DFT results

crystal	case	functional	remark	result
clean (111) surface of copper	tricarbonyl(trimethylenemethane)ruthenium adsorbed, 0.88 nm² slab cell, gas phase at 10 Pa	transition-state theory on optB88-vdW//r2SCAN+rVV10	not checked against measurements; a lower, reacted state exists	log10 of the equilibrium fractional coverage by the intact molecule, ignoring reactions (250 °C) -13.0
bare cubic TaN(100), distorted	reaction [C2H3O2]* + Ta(NMe2)5 → NMe2* + [C2H3O2]Ta(NMe2)4* (Ta(NMe2)5 = pentakis(dimethylamido)tantalum) at a full inhibitor layer of acetic acid (bound by AcOH → C2H3O2* + ½ H2; 5.2 per nm²), less one molecule per cell,, 1.54 nm² cell	optB88-vdW//r2SCAN+rVV10	not checked against measurements; its electronic state is in doubt; other bonds change too; the ideal slab's distortion is peculiar to this cell	reaction energy (from the separated reactants to the adsorbed products) -0.31 eV
wurtzite CoO(0001) with 5.7 bridging OH per nm² (a model of cobalt's native oxide), carrying the product of RuCp2 → C10H9Ru* + H* (by C-H scission, and then H2O leaves to the gas, taking the surface's OH with it)	reaction Ru(C5H5)(C5H4)* + H2 → RuH(C5H4)* + CpH, 1.40 nm² cell, gas at 10 Pa	transition-state theory on rev-vdW-DF2//r2SCAN+rVV10	not checked against measurements; the precursor's own reaction is doubtful; this method nearly closes the oxide's gap	Arrhenius activation energy of the reaction from the adsorbed state (250 °C) 1.86 eV; log10 of the rate constant of the reaction from the adsorbed state in s⁻¹ (250 °C) -6.6; Arrhenius activation energy of desorption of the gaseous product (250 °C) 0.67 eV; log10 of the rate constant of desorption of the gaseous product in s⁻¹ (250 °C) 11.4; log10 of the reaction probability per collision (250 °C) -21.6
bare TiN(100)	reaction [C6H6N]* + Si2Cl6 → Cl* + [C6H6N]Si(SiCl3)Cl2 at a full inhibitor layer of aniline (bound by aniline → C6H6N* + ½ H2; 4.5 per nm²), 1.78 nm² cell, gas at 10 Pa	transition-state theory on optB88-vdW//r2SCAN+rVV10	not checked against measurements; a higher saddle may lie on the way; its electronic state is in doubt; with estimated vibrations	Arrhenius activation energy of the reaction from the adsorbed state (400 °C) 2.61 eV; log10 of the rate constant of the reaction from the adsorbed state in s⁻¹ (400 °C) -7.8
amorphous Si3N4 film surface with NH2 and NH site densities of 4.3 and 4.3 nm⁻², respectively	reaction N-H* + HfCl4 → N-HfCl3* + HCl at a full inhibitor layer of pinacolborane (bound by HBpin + H* → BC6H12O2* + H2; 1.7 per nm²), 1.16 nm² slab cell, gas phase at 10 Pa	transition-state theory on ωB97M-V//r2SCAN+rVV10	not checked against measurements; an unconfirmed saddle; its edge-sharing tetrahedra may be unusually reactive; one patch of a glass that a learned potential made; the separated products may be too high; the slab has a lower form; with estimated vibrations	log10 of the net rate per site in s⁻¹, ignoring competing reactions (150 °C) -4.5; log10 of the net rate per site in s⁻¹, ignoring competing reactions (250 °C) -1.2; log10 of the net rate per site in s⁻¹, ignoring competing reactions (350 °C) 1.1
methylated amorphous SiO2 (a model of SiOCH), with 2.8 Si-CH3 and 1.4 OH per nm², carrying the product of O-H* + Mo(cht)(CO)3 → O-Mo(CO)3(cht·H)*	reaction Mo(CO)3(cht·H)* + H2 → MoH(CO)3(cht·H)* + H* (with that H on an atom that held the fragment), in-plane cell area 1.45 nm²	r2SCAN+rVV10	not checked against measurements; a product has no bond to the surface, and might desorb; one patch of a glass that a learned potential made; other bonds change too; the precursor's own reaction is doubtful; the slab may have a lower form	reaction energy (from the separated reactants to the adsorbed products) 0.20 eV
silicon (100)-(2×1) surface in which every dimer carries one NH2 group and one hydrogen atom (NH2 always on the same side of the row)	Mo(CO)6 adsorbed, in-plane cell area 1.18 nm²	ωB97M-V//r2SCAN+rVV10	not checked against measurements	molecular adsorption energy (negative if bound) -0.59 eV
amorphous MoO3 with 4.1 OH per nm² (a model of molybdenum's native oxide), carrying the product of O-H* + Mo(NtBu)2(NMe2)2 → O-Mo(NtBu)2(NMe2)* + HNMe2	H2 adsorbed, 1.46 nm² cell, gas at 10 Pa	transition-state theory on r2SCAN+rVV10	not checked against measurements; one patch of a glass that a learned potential made	log10 of the equilibrium fractional coverage by the intact molecule, ignoring reactions (250 °C) -7.7
amorphous HfO2 with 6.7 OH/nm²	reaction O-H* + ZrCp(NMe2)3 → O-Zr(C5H5)(NMe2)2* + HNMe2 (ZrCp(NMe2)3 = (cyclopentadienyl)tris(dimethylamido)zirconium) at a full inhibitor layer of butanethiol (bound by BuSH + OH* → C4H9S* + H2O; 3.3 per nm²), less one molecule per cell,, in-plane cell area 1.19 nm²	HSE06-D3(BJ)//r2SCAN+rVV10	not checked against measurements; one patch of a glass that a learned potential made	reaction energy (from the separated reactants to the adsorbed products) -1.47 eV
bare amorphous Al2O3	reaction Ru(PhEt)(Et-chd) → Ru(PhEt)* + Et-chd (Ru(PhEt)(Et-chd) = (1-ethyl-1,4-cyclohexadiene)(ethylbenzene)ruthenium), 1.11 nm² cell	optB88-vdW//r2SCAN+rVV10	r2SCAN+rVV10 missed its lab check on barriers; a higher saddle may lie on the way; a lower path may exist; crowded by its periodic images; one patch of a glass that a learned potential made; the saddle may be that of another motion	transition-state energy (relative to the separated reactants) -0.28 eV
hydroxylated wurtzite ZnO(0001), with 5.6 bridging OH per nm²	reaction [C6H6N]* + MoCl5 → Cl* + [C6H6N]MoCl4 at a full inhibitor layer of aniline (bound by aniline + OH* → C6H6N* + H2O; 4.9 per nm²), less one molecule per cell,, 1.44 nm² cell	rev-vdW-DF2//r2SCAN+rVV10	not checked against measurements; in the adsorbed product the ligand only bridges to the surface; its electronic state is in doubt; other bonds change too; the polar slab has an unscreened field; the reference layer relaxed to a lower form	reaction energy (from the separated reactants to the adsorbed products) -1.47 eV
NH2/NH3-terminated AlN(0001) (75%/25% of top-layer Al sites) after N-H* + MoOF4 → N-MoOF3* + HF	H2 adsorbed, in-plane cell area 1.00 nm²	rev-vdW-DF2//r2SCAN+rVV10	not checked against measurements; the polar slab has an unscreened field; the precursor's own reaction is doubtful; the reference surface relaxed to a lower form	molecular adsorption energy (negative if bound) -0.05 eV
Si0.5Ge0.5(100)(2×1) at 1 ML H coverage (one H on each dimer atom)	reaction Si-H* + MoOCl4 → Si-Cl* + MoHOCl3, in-plane cell area 1.22 nm²	r2SCAN+rVV10	one random arrangement of the alloy	length of the new Si-Cl bond in the product 2.08 Å
clean (110) surface of tungsten	reaction MoF6 → MoF5* + F* at a full inhibitor layer of aniline (bound by aniline → C6H6N* + ½ H2; 2.7 per nm²), less one molecule per cell,, 1.48 nm² slab cell, gas phase at 10 Pa	transition-state theory on r2SCAN+rVV10	not checked against measurements; an unconfirmed saddle; the product can fall back, so it assumes a further step that takes 1 s; with estimated vibrations	log10 of the net rate per site in s⁻¹, ignoring competing reactions (250 °C) 0.2; log10 of the net rate per site in s⁻¹, ignoring competing reactions (400 °C) 0.2; log10 of the net rate per site in s⁻¹, ignoring competing reactions (550 °C) 0.1
Si(100)-(2×1), with one NH2 and one H on each dimer, and every NH2 on the same side of the row versus amorphous SiO2 with 4.1 OH per nm²	initial uptake of tetrakis(ethylmethylamido)hafnium with no inhibitor, precursor partial pressure 10 Pa	transition-state theory on optB88-vdW//r2SCAN+rVV10 (no better than guessing on published processes)	r2SCAN+rVV10 missed its lab check on sticking probabilities; first steps on ideal surfaces, not a film's selectivity; one patch of a glass that a learned potential made; the slab has a lower form; this approach missed its lab check on selectivity; uptake on SiO2 may be too high	log10 of the uptake rate on nitrided Si over that on SiO2 (150 °C) 0.0; log10 of the uptake rate on nitrided Si over that on SiO2 (250 °C) -0.8; log10 of the uptake rate on nitrided Si over that on SiO2 (350 °C) -2.0
clean (0001) surface of ruthenium	reaction Hf(NMe2)4 → C8H23HfN4* + H* (by C-H scission; Hf(NMe2)4 = tetrakis(dimethylamido)hafnium) at a full inhibitor layer of CF3C2H4SH (bound by CF3C2H4SH → C3H4SF3* + ½ H2; 5.7 per nm²), less one molecule per cell,, 1.57 nm² slab cell, gas phase at 10 Pa	transition-state theory on r2SCAN+rVV10	not checked against measurements; a product has no bond to the surface, and might desorb; an unconfirmed saddle; the reference layer relaxed to a lower form; with estimated vibrations	log10 of the reverse rate constant in s⁻¹ (250 °C) 4.6
clean (0001) surface of cobalt	reaction Ru(EtCp)2 → C14H17Ru* + H* (by C-H scission; Ru(EtCp)2 = bis(ethylcyclopentadienyl)ruthenium) at a full inhibitor layer of trimethoxy(propyl)silane (bound by Si(nPr)(OMe)3 → SiC6H15O3* + ½ H2; 1.4 per nm²), 1.47 nm² slab cell, gas phase at 10 Pa	transition-state theory on optB88-vdW//r2SCAN+rVV10	not checked against measurements; an unconfirmed saddle; assumes that the H is carried off; the inhibitors move aside, over an unknown barrier; with estimated vibrations	log10 of the net rate per site in s⁻¹, ignoring competing reactions (150 °C) 2.0; log10 of the net rate per site in s⁻¹, ignoring competing reactions (250 °C) 1.4; log10 of the net rate per site in s⁻¹, ignoring competing reactions (350 °C) 1.0
amorphous TiO2 (4.1 OH per nm²) after chemisorption of MoO2(acac)2 as O-MoO2(acac)* at O-H* sites with release of acetylacetone (Hacac)	reaction MoO2(acac)* + H2 → MoHO(OH)(acac)*, 1.46 nm² slab cell, gas phase at 10 Pa	transition-state theory on ωB97M-V//r2SCAN+rVV10	not checked against measurements; one patch of a glass that a learned potential made; the precursor's own reaction is doubtful; the product can fall back, so it assumes a further step that takes 1 s; with estimated vibrations	log10 of the net rate per site in s⁻¹, ignoring competing reactions (150 °C) -20.8; log10 of the net rate per site in s⁻¹, ignoring competing reactions (250 °C) -17.8; log10 of the net rate per site in s⁻¹, ignoring competing reactions (350 °C) -16.7; log10 of the net rate per site in s⁻¹, ignoring competing reactions (450 °C) -15.9
(110) face of molybdenum with a half monolayer of atomic oxygen adsorbed in threefold hollow positions (2×1 periodicity)	HfCl4 adsorbed on a full inhibitor layer of butanethiol (bound by BuSH → C4H9S* + ½ H2; 5.0 per nm²), in-plane cell area 1.82 nm²	transition-state theory on r2SCAN+rVV10	not checked against measurements; with estimated vibrations	Arrhenius activation energy of molecular desorption (250 °C) 0.39 eV; log10 of the prefactor of molecular desorption in s⁻¹ (250 °C) 16.5; log10 of the rate constant of molecular desorption in s⁻¹ (150 °C) 11.8; log10 of the rate constant of molecular desorption in s⁻¹ (250 °C) 12.7
clean (111) surface of rhodium	reaction [C4H9S]* + MoCl5 → Cl* + [C4H9S]MoCl4 at a full inhibitor layer of butanethiol (bound by BuSH → C4H9S* + ½ H2; 7.0 per nm²), in-plane cell area 0.99 nm²	rev-vdW-DF2//r2SCAN+rVV10	not checked against measurements; a surface atom is drawn up, over an unknown barrier; an inhibitor lifts off the surface, over an unknown barrier; from a constrained structure, not a true saddle; its electronic state is in doubt; r2SCAN+rVV10's magnetism here may be an artefact; the adsorbed precursor is ionized, so this holds only at about one per cell	activation barrier (from the adsorbed state) 3.93 eV
Ge(100)-(2×1), with one H on each dimer atom	reaction Ge-H* + PH2(tBu) → Ge-tBu* + PH3 (PH2(tBu) = (tert-butyl)phosphine), 1.28 nm² cell, gas at 10 Pa	transition-state theory on rev-vdW-DF2//r2SCAN+rVV10	this method missed its lab check on sticking probabilities; from a constrained structure, not a true saddle; with estimated vibrations	log10 of the net rate per site in s⁻¹, ignoring competing reactions (150 °C) -19.3; log10 of the net rate per site in s⁻¹, ignoring competing reactions (250 °C) -15.6; log10 of the net rate per site in s⁻¹, ignoring competing reactions (350 °C) -13.1; log10 of the net rate per site in s⁻¹, ignoring competing reactions (450 °C) -11.3
hexagonal-phase La2O3(0001) hydroxylated to 10.0 OH groups/nm²	reaction [C6H5N]H* + Hf(NMe2)4 → [C6H5N]Hf(NMe2)3* + HNMe2 (Hf(NMe2)4 = tetrakis(dimethylamido)hafnium) at a full inhibitor layer of aniline (bound by aniline + OH* → C6H6N* + H2O; 3.3 per nm²), in-plane cell area 1.20 nm²	rev-vdW-DF2//r2SCAN+rVV10	not checked against measurements; a higher saddle may lie on the way; an unconfirmed saddle; other bonds change too; the slab has a lower form; the surface has many forms, and lower ones may exist; the true top may be higher	transition-state energy (relative to the separated reactants) 1.02 eV; activation barrier (from the adsorbed state) 1.69 eV
amorphous Ta2O5 with 4.7 OH per nm², carrying the product of O-H* + MoO2Br2 → O-MoO2Br* + HBr	reaction MoO2Br* + H2 → MoHO2* + HBr, in-plane cell area 1.27 nm²	rev-vdW-DF2//r2SCAN+rVV10	not checked against measurements; one patch of a glass that a learned potential made; the precursor's own reaction is doubtful; the slab has a lower form	transition-state energy (relative to the separated reactants) 1.45 eV; reaction energy (from the separated reactants to the adsorbed products) 1.17 eV; reaction energy (from the separated reactants to the separated products) 1.46 eV; desorption energy of the gaseous product 0.29 eV